Calculated properties

bare Ru(0001), reaction Hf(NMe2)4 → Hf(NMe2)3* + NMe2* (Hf(NMe2)4 = tetrakis(dimethylamido)hafnium) at a full inhibitor layer of butylsilane (bound by SiH3(nBu) → SiC4H10* + H2; 6.3 per nm²), 1.57 nm² cell by r2SCAN+rVV10 (remark: not checked against measurements; a surface atom is drawn up, over an unknown barrier; from a constrained structure, not a true saddle; its electronic state is in doubt; the inhibitors move aside, over an unknown barrier; the reference layer relaxed to a lower form) => TS energy relative to separated reactants 6.34 eV, activation energy from the adsorbed state 7.01 eV, transition-state energy difference between the inhibited and uninhibited surfaces (inhibited − uninhibited, each at its best site) 9.53 eV
amorphous HfO2 film surface with an areal OH density of 6.7/nm², reaction O-[C3H9Si]* + HfCpCl3 → O-Hf(C5H5)Cl2* + [C3H9Si]Cl (HfCpCl3 = trichloro(cyclopentadienyl)hafnium) at a full inhibitor layer of (dimethylamino)trimethylsilane (bound by SiMe3(NMe2) + H* → SiC3H9* + C2H7N; 2.5 per nm²), 1.19 nm² cell by optB88-vdW//r2SCAN+rVV10 (remark: not checked against measurements; one patch of a glass that a learned potential made) => TS energy relative to separated reactants 1.48 eV, activation energy from the adsorbed state 2.42 eV, reaction energy to the adsorbed products, relative to the separated reactants -0.66 eV, E(separated products) − E(separated reactants) 0.07 eV
bare W(110), reaction [C5H4N]* + Mo(cht)(CO)3 → [C5H4N]Mo(cht)(CO)2* + CO (Mo(cht)(CO)3 = tricarbonyl(cycloheptatriene)molybdenum) at a full inhibitor layer of pyridine (bound by pyridine → C5H4N* + ½ H2; 4.7 per nm²), 1.48 nm² cell by r2SCAN+rVV10 (remark: not checked against measurements; a higher saddle may lie on the way; a spectator ligand has slipped on or left its metal; an unconfirmed saddle) => TS energy relative to separated reactants 2.08 eV, activation energy from the adsorbed state 2.71 eV
bare TiN(100), reaction [C5H7O2]* + Ru(cymene)(chd) → [C5H7O2]Ru(cymene)* + chd (Ru(cymene)(chd) = (1,3-cyclohexadiene)(p-cymene)ruthenium) at a full inhibitor layer of acetylacetone (enol) (bound by Hacac → C5H7O2* + ½ H2; 3.4 per nm²), 1.78 nm² cell by optB88-vdW//r2SCAN+rVV10 (remark: not checked against measurements; from a constrained structure, not a true saddle) => TS energy relative to separated reactants 4.56 eV
amorphous SiO2 film surface with an areal OH density of 4.1/nm², reaction O-[C3H9Si]* + Ni(dmap)2 → O-Ni(dmap)* + [C3H9Si]dmap (Ni(dmap)2 = bis(1-dimethylamino-2-propoxo)nickel) at a full inhibitor layer of (dimethylamino)trimethylsilane (bound by SiMe3(NMe2) + H* → SiC3H9* + C2H7N; 2.8 per nm²), 1.45 nm² cell by optB88-vdW//r2SCAN+rVV10 (remark: not checked against measurements; a higher saddle may lie on the way; one patch of a glass that a learned potential made; the slab has a lower form) => TS energy relative to separated reactants 1.84 eV